Calculated properties

pristine Ni(100) surface, etch step HF(g) → F (on 2 Ni) + H (on 2 Ni) (HF breaking its H-F bond), 0.96 nm² cell by r2SCAN+rVV10 -> transition-state Bader charge of the reacting F atom -0.69 e, transition-state Bader charge of the reacting H atom 0.34 e